First-principles data

At the r2SCAN+U+rVV10 level, Cs3AgMn2Br8 [P-3m1, No. 164] shows a theoretical minimum direct band gap of 3.05 eV. At the HSE06 level, Ba2CuMgCr2F14 [C2/c, No. 15] shows a theoretical minimum direct band gap of 4.43 eV. At the HSE06 level, Na2DyBiS4 [P2/m] (remark: 4f levels left out) shows a theoretical minimum direct band gap of 2.89 eV. According to r2SCAN+U, Ba4NiRe2O12 [R-3m, No. 166] has a theoretical minimum direct band gap of 2.47 eV and a theoretical fundamental gap including spin–orbit effects of 2.42 eV.